{"compound": "La8Ge5Sn", "space_group": "I-4", "system": "Si substituting for Ge (site 1 of 2), 1 in 10", "method": "PBEsol", "ΔE_sub [eV]": 0.42}
{"compound": "LaRu2AlInB", "space_group": "P4mm", "method": "PBEsol", "mean atomic volume [Å^3/atom]": 17.3}